Computed values

Cl8FeTl5 (space group F-43m) was studied in r2SCAN+U+rVV10 shifted to the HSE06 gap, where its refractive index at long wavelengths equals 1.93, its electronic permittivity equals 3.73, its refractive index at 589 nm equals 2.07, its onset of direct absorption at 1 per μm equals 2.31 eV, its calculated onset above band gap equals 0.08 eV and its onset of direct absorption at 10 per μm equals 2.59 eV.

Within r2SCAN shifted to the HSE06 gap+SOC, Bi2GeSe4 (space group R-3m) is found to have a refractive index at long wavelengths of 5.03, an electronic permittivity of 25.3, a refractive index at 589 nm of 5.13, a birefringence at long wavelengths of 0.466, a birefringence at 589 nm of 0.377 and an onset of direct absorption at 1 per μm of 0.53 eV.

Ca2F8GaNa (space group Cmmm) was studied in r2SCAN shifted to the HSE06 gap, where its refractive index at long wavelengths equals 1.40, its electronic permittivity equals 1.96, its refractive index at 589 nm equals 1.41, its birefringence at long wavelengths equals 0.023, its birefringence at 589 nm equals 0.024 and its Abbe number equals 100.

Within r2SCAN shifted to the HSE06 gap, B2BaMgO5 (space group C2) is found to have a refractive index at long wavelengths of 1.63, an electronic permittivity of 2.66, a refractive index at 589 nm of 1.64, a birefringence at long wavelengths of 0.065, a birefringence at 589 nm of 0.068 and a Abbe number of 66.

Cl5MnTl2 (space group Cm) was studied in r2SCAN+U+rVV10 shifted to the HSE06 gap, where its refractive index at long wavelengths equals 2.05, its electronic permittivity equals 4.19, its refractive index at 589 nm equals 2.37, its birefringence at long wavelengths equals 0.187, its birefringence at 589 nm equals 0.421 and its onset of direct absorption at 1 per μm equals 2.25 eV.

C13H13ClO5 (space group C2) was studied in r2SCAN+rVV10 shifted to the HSE06 gap, where its refractive index at long wavelengths equals 1.78, its electronic permittivity equals 3.16, its refractive index at 589 nm equals 1.84, its birefringence at long wavelengths equals 0.391, its birefringence at 589 nm equals 0.473 and its Abbe number equals 15.

Ga4MnSe8Zn (space group P-4) was studied in r2SCAN+rVV10 shifted to the HSE06 gap, where its refractive index at long wavelengths equals 2.57, its electronic permittivity equals 6.58, its refractive index at 589 nm equals 2.76, its birefringence at long wavelengths equals 0.005, its birefringence at 589 nm equals 0.005 and its onset of direct absorption at 1 per μm equals 2.65 eV.

C8H6CdCl2N4 (space group Cmcm) was studied in r2SCAN+rVV10 shifted to the HSE06 gap, where its refractive index at long wavelengths equals 1.83, its electronic permittivity equals 3.35, its refractive index at 589 nm equals 1.88, its birefringence at long wavelengths equals 0.377, its birefringence at 589 nm equals 0.433 and its Abbe number equals 21.

Within r2SCAN shifted to the HSE06 gap, Na6P4Pb3S16 (space group R3m) is found to have a refractive index at long wavelengths of 2.30, an electronic permittivity of 5.28, a refractive index at 589 nm of 2.42, a birefringence at long wavelengths of 0.056, a birefringence at 589 nm of 0.071 and a Abbe number of 14.

Ba3CaO4 (space group Amm2) was studied in r2SCAN shifted to the HSE06 gap, where its refractive index at long wavelengths equals 1.90, its electronic permittivity equals 3.60, its refractive index at 589 nm equals 1.94, its birefringence at long wavelengths equals 0.009, its birefringence at 589 nm equals 0.010 and its Abbe number equals 30.

Na2Cr2SiS6 (space group C2/m) was studied in r2SCAN shifted to the HSE06 gap, where its refractive index at long wavelengths equals 2.51, its electronic permittivity equals 6.29, its refractive index at 589 nm equals 2.71, its birefringence at long wavelengths equals 0.318, its birefringence at 589 nm equals 0.444 and its Abbe number equals 8.2.

F7FrTl2 (space group Cmmm) was studied in r2SCAN shifted to the HSE06 gap+SOC, where its refractive index at long wavelengths equals 1.65, its electronic permittivity equals 2.71, its refractive index at 589 nm equals 1.67, its birefringence at long wavelengths equals 0.022, its birefringence at 589 nm equals 0.025 and its Abbe number equals 32.

BaLaAlO4 (space group P21/m) was studied in r2SCAN shifted to the HSE06 gap, where its refractive index at long wavelengths equals 1.84, its electronic permittivity equals 3.37, its refractive index at 589 nm equals 1.86, its birefringence at long wavelengths equals 0.051, its birefringence at 589 nm equals 0.052 and its Abbe number equals 43.

Within r2SCAN+U+rVV10 shifted to the HSE06 gap, Cl2Fe5O18Te6 (space group P1) is found to have a refractive index at long wavelengths of 2.33, an electronic permittivity of 5.43, a refractive index at 589 nm of 2.40, a birefringence at long wavelengths of 0.245, a birefringence at 589 nm of 0.177 and an onset of direct absorption at 1 per μm of 1.25 eV.

Within r2SCAN shifted to the HSE06 gap, AuBiO2 (space group C2/m) is found to have a refractive index at long wavelengths of 2.45, an electronic permittivity of 5.99, a refractive index at 589 nm of 2.61, a birefringence at long wavelengths of 0.133, a birefringence at 589 nm of 0.183 and an onset of direct absorption at 1 per μm of 2.71 eV.

Cs2I6Tc (space group Fm-3m) was studied in r2SCAN+rVV10 shifted to the HSE06 gap, where its refractive index at long wavelengths equals 2.30, its electronic permittivity equals 5.30, its refractive index at 589 nm equals 2.89, its onset of direct absorption at 1 per μm equals 2.11 eV, its calculated onset above band gap equals 0.31 eV and its onset of direct absorption at 10 per μm equals 2.35 eV.

Measurements on Na4Be2SnSi6O18·2H2O (C2/c) find a refractive index of 1.584 (sorensenite, single crystal, at 589.3 nm, greatest principal value, Kvanefjeld sample). Within r2SCAN shifted to the HSE06 gap, Na4Be2SnSi6O18·2H2O (space group C2/c) is found to have a refractive index at long wavelengths of 1.56, an electronic permittivity of 2.42, a refractive index at 589 nm of 1.57, a birefringence at long wavelengths of 0.013, a birefringence at 589 nm of 0.013 and a Abbe number of 75.

Within r2SCAN shifted to the HSE06 gap, F7SiY (space group P2_1/c) is found to have a refractive index at long wavelengths of 1.43, an electronic permittivity of 2.06, a refractive index at 589 nm of 1.44, a birefringence at long wavelengths of 0.016, a birefringence at 589 nm of 0.017 and a Abbe number of 120.

Within r2SCAN shifted to the HSE06 gap, CuF8SrZn2 (space group Cmmm) is found to have a refractive index at long wavelengths of 1.46, an electronic permittivity of 2.13, a refractive index at 589 nm of 1.47, a birefringence at long wavelengths of 0.052, a birefringence at 589 nm of 0.054 and a Abbe number of 88.

Within r2SCAN+rVV10 shifted to the HSE06 gap, Bi2O10Te2W (space group C2/c) is found to have a refractive index at long wavelengths of 2.29, an electronic permittivity of 5.23, a refractive index at 589 nm of 2.37, a birefringence at long wavelengths of 0.059, a birefringence at 589 nm of 0.067 and a Abbe number of 20.

Within r2SCAN+rVV10 shifted to the HSE06 gap, MnTe4Y2 (space group Fd-3m) is found to have a refractive index at long wavelengths of 2.75, an electronic permittivity of 7.58, a refractive index at 589 nm of 3.23, an onset of direct absorption at 1 per μm of 2.24 eV, a calculated onset above band gap of 1.01 eV and an onset of direct absorption at 10 per μm of 2.63 eV.

In experiments on BaCuSi4O10 (P4/ncc), the refractive index is 1.593 (at 589 nm, least principal value). Within r2SCAN shifted to the HSE06 gap, BaCuSi4O10 (space group P4/ncc) is found to have a refractive index at long wavelengths of 1.57, an electronic permittivity of 2.45, a refractive index at 589 nm of 1.58, a birefringence at long wavelengths of 0.019, a birefringence at 589 nm of 0.022 and a Abbe number of 73.

Li2CN2 (lithium carbodiimide) (space group I4/mmm) was studied in r2SCAN shifted to the HSE06 gap, where its refractive index at long wavelengths equals 1.68, its electronic permittivity equals 2.84, its refractive index at 589 nm equals 1.71, its birefringence at long wavelengths equals 0.533, its birefringence at 589 nm equals 0.571 and its Abbe number equals 38.

LiMgRbSe2 (space group C2/m) was studied in r2SCAN+rVV10 shifted to the HSE06 gap, where its refractive index at long wavelengths equals 2.01, its electronic permittivity equals 4.03, its refractive index at 589 nm equals 2.09, its birefringence at long wavelengths equals 0.007, its birefringence at 589 nm equals 0.008 and its Abbe number equals 18.